Compound & Space group & Method & Calculated direct band gap [eV] \\
\hline
monoclinic Sr3Mn2VO9 & P2/c & DFT-HSE06 & 1.30 \\